With r²SCAN+rVV10, we obtain for Li3Y2PuTe6 in C2/m, #12 an electron effective mass m* of 12.00 m₀.
With r²SCAN+U+rVV10, we obtain for (NH4)2CrF5·6H2O in P-3c1, #165 a site-averaged Cr spin moment (incl. induced contributions) of 3 μ_B.
Calculations on Cs6H2Br3F in C2/m, #12 with r²SCAN+rVV10 shifted to the HSE06 gap yield a RI (long-wavelength limit) of 1.65, an electronic contribution to the dielectric constant of 2.72, a refractive index n (λ = 589 nm) of 1.68, a long-wavelength birefringence of 0.015, a birefringence at a wavelength of 589 nm of 0.018 and a ν_d of 30.
Calculations on TiTaC2 in R-3m, #166 with r2SCAN yield an average Bader volume per Ti atom of 7.9 Å3, an average Bader volume per Ta atom of 10.5 Å3 and an average Bader volume per C atom of 12.1 Å3.
With r²SCAN+rVV10, we obtain for BaAu2BiSb in P4/nmm, #129 a CIELAB lightness L* of 76, a CIELAB red-green coordinate a* of 0.00, a b* of 0.00 and a chroma (C*_ab) of 0.00.
Calculations on Ta2VS6 in Cm, #8 with r²SCAN+rVV10 shifted to the HSE06 gap yield a calculated onset energy in excess of the band gap E_g of 0.04 eV, a direct absorption onset at α = 10 μm⁻¹ of 1.14 eV, a direct absorption coefficient at 589 nm of 13 per μm and an ideal PCE at 0.5 μm absorber thickness (direct transitions only) of 30.9 %.
With r2SCAN, we obtain for V5Ga5Al2 in C2/m, #12 an average V Bader charge of 0.48 e, an average Ga Bader charge of -0.69 e and an average Al Bader charge of 0.52 e.
Calculations on LaAlSe2 in Pm with HSE06 yield a calculated direct gap E_g^dir of 1.32 eV and a calculated band gap in the presence of spin-orbit coupling of 0.61 eV.
Calculations on spinel MnFe2O4 in Fd-3m with r²SCAN+U yield an EFG tensor eigenvalue V_zz for Mn of 0.00 ×10²¹ V/m², an EFG tensor eigenvalue V_zz for Fe of -2.42 ×10²¹ V/m², an asymmetry parameter of the electric field gradient at Fe of 0.00, an EFG tensor eigenvalue V_zz for O of 0.83 ×10²¹ V/m², an asymmetry parameter of the electric field gradient at O of 0.00 and a magnitude of the O quadrupole coupling constant of 0.512 MHz.
Calculations on TiVMoIr in F-43m, #216 with r2SCAN yield a NN Ti–Ir separation of 2.66 angstrom, a NN Ti–Mo separation of 2.66 angstrom and a NN V–Mo separation of 2.66 angstrom.
With r2SCAN, we obtain for Sc4RuRh2 in R-3m a 450 nm reflectance of 43 %, a 550 nm reflectance of 41 %, a 633 nm reflectance of 53 % and a 650 nm reflectance of 56 %.
Calculations on RbNdMnTe3 in Cmcm, #63 with r²SCAN+rVV10 shifted to the HSE06 gap yield a RI (long-wavelength limit) of 2.55, an electronic contribution to the dielectric constant of 6.48, a refractive index n (λ = 589 nm) of 2.95, a long-wavelength birefringence of 0.225, a birefringence at a wavelength of 589 nm of 0.464 and a direct absorption onset at α = 1 μm⁻¹ of 2.33 eV.
With r2SCAN, we obtain for SrCeAg2F8 in Pmmm, #47 a m_e* along a of 7.0 m₀.
With r2SCAN, we obtain for CaIrAl6 in P4/mmm, #123 an unscreened plasma energy of the conduction electrons of 5.25 eV, a lowest unscreened intraband plasma energy over electric-field directions of 4.43 eV, a lowest-energy plasmon of 15.37 eV, a plasmonic quality factor −ε_1/ε_2 at 633 nm of 0.02, a percentage of solar radiation absorbed by an opaque slab of 37 % and a visible transmittance T_vis at a film thickness of 10 nm of 29 %.
Calculations on TlFeS2 in C2/m, #12 with r2SCAN yield an elastic tensor component C11 of 26.6 GPa, an elastic tensor component C12 of 8.2 GPa, an elastic tensor component C13 of 14.6 GPa, an elastic tensor component C22 of 69.5 GPa, an elastic tensor component C23 of 13.8 GPa and an elastic tensor component C33 of 27.3 GPa.
With r2SCAN, we obtain for Ba8PdPt2Au in P2/m, #10 a 5p orbital population per Ba atom (occupied states) of 6.0, a barium 5p band centre (filled states only, Fermi level at zero) of -14.35 eV, a 4d orbital population per Pd atom (occupied states) of 9.7, a palladium 4d band centre (filled states only, Fermi level at zero) of -2.85 eV, a 5d orbital population per Pt atom (occupied states) of 9.5 and a platinum 5d band centre (filled states only, Fermi level at zero) of -3.01 eV.
Calculations on Y2PdTe in Cmcm, #63 with r²SCAN+rVV10 yield a 450 nm reflectance of 34 %, a 550 nm reflectance of 32 %, a 633 nm reflectance of 36 % and a 650 nm reflectance of 37 %.
Calculations on LaZnSi in P-6m2, #187 with r2SCAN yield an elastic tensor component C11 of 179 GPa, an elastic tensor component C12 of 40.2 GPa, an elastic tensor component C13 of 42.2 GPa, an elastic tensor component C33 of 129 GPa and an elastic tensor component C44 of 62.5 GPa.
Calculations on Ca3Pt2Zn9 in Immm, #71 with r2SCAN yield an imaginary part of the interband dielectric function at 3 eV of 7.2 and an imaginary part of the interband dielectric function at 5 eV of 4.7.
Calculations on CsUPo2 in P63/mmc, #194 with r²SCAN+rVV10 yield a U local moment of 2.89 μ_B and a Po local moment of -0.05 μ_B.
Calculations on YPt2GaSi in P4/nmm, #129 with r2SCAN yield a resistivity × MFP, worst axis of 30.1 ×10⁻¹⁶ Ω m².
Calculations on Mg4NiAu2 in R-3m, #166 with r2SCAN yield a 3d orbital population per Ni atom (occupied states) of 9.1, a nickel 3d band centre (filled states only, Fermi level at zero) of -1.31 eV, a 5d orbital population per Au atom (occupied states) of 9.8 and a gold 5d band centre (filled states only, Fermi level at zero) of -5.20 eV.
With HSE06, we obtain for Rb3(O2)F2 in Immm a calculated direct gap E_g^dir of 2.81 eV.
Calculations on Li8CdTl3 in Cm, #8 with r2SCAN yield an imaginary part of the interband dielectric function at 0.5 eV of 59, an imaginary part of the interband dielectric function at 0.75 eV of 34, an imaginary part of the interband dielectric function at 1 eV of 22, an imaginary part of the interband dielectric function at 1.25 eV of 16, an imaginary part of the interband dielectric function at 1.5 eV of 13 and an imaginary part of the interband dielectric function at 2 eV of 8.6.